First-principles data

[r2SCAN] Al3Ga4N7 in Imm2, No. 44: cell volume per atom = 11.0 Å3/atom